formula  case  method  result
reaction of MoO(CH3O)2Cl2 with CH3OH to form MoO(CH3O)3Cl and HCl in the gas phase  -  ωB97X-D3(BJ)  Mo-O bond length in the first product (bond formed by the reaction) 1.86 Å; first-product Mayer bond order for the newly created Mo–O bond 1.03; Hirshfeld stockholder charge on the first product's molybdenum atom 0.95 e; r(H–Cl) for the bond formed in the second product 1.28 Å; Mayer bond index for the H-Cl bond formed in the second product 0.99
TS2 for cleavage of the Mo–O bond of the MoO3 model cluster MoO2(OH)-OMoO2OH by HCl in water  3 further explicit waters, etchant at 1 mol/L, its parts already together, a path on which the metal first binds the new group; at this point: Mo-O breaks and H transfer  B3LYP-D4/C-PCM  internuclear distance of the scissile Mo–O bond to the leaving group 2.766 Å; imaginary frequency (absolute value) 42 cm⁻¹
the reactant complex of the gas-phase reaction MoO2(acac)2 + cyclo[NHSiH2NHSiH2] → MoO2(cyclo[NSiH2NHSiH2])(acac) + Hacac  singlet; second reactant: a molecular model of a silazane ring of two Si; surface modeled: silicon nitride; Hacac: acetylacetone (enol), acac: acetylacetonate  ωB97X-D3(BJ)  d(Mo–O) for the bond broken by the reaction 2.00 Å; Mayer bond order of the reaction's scissile Mo–O bond 0.94; d(H–N) for the bond broken by the reaction 1.01 Å; Mayer bond order of the reaction's scissile H–N bond 0.93; distance between the Mo and N atoms that become bonded in the reaction 3.92 Å; Mayer bond order of the new Mo–N bond made by the reaction 0.00
the transition state of the gas-phase ligand exchange MoO2(acac)2 + SiH2Cl2 → MoO2(acac)Cl + SiH2ClOC(CH3)(CHC(CH3)(O))  singlet path; acac: acetylacetonate  ωB97X-D3(BJ)  length of the Mo-O bond being cleaved 1.96 Å; Mayer bond order of the scissile molybdenum–oxygen bond 0.59; length of the Si-Cl bond being cleaved 2.22 Å; Mayer bond order of the scissile silicon–chlorine bond 0.82; distance between the Mo and Cl atoms of the bond being made 2.82 Å; Mayer bond order of the forming Mo-Cl bond 0.40